Simulation summary

| Formula | Symmetry | Functional | Remark | Hole conductivity effective mass (directional harmonic mean) [mₑ] |
|---|---|---|---|---|
| Mg2CdZn2Se5 | I-4m2 | r²SCAN | - | 0.412 |
| Na2BeGeAs2 | #156 | AK13 | doubtful | 1.178 |